Simulation summary

SrAu4Sn (F-43m)
functional: PET-OMAD-S (machine-learned potential)
ΔHf: -0.4 eV/atom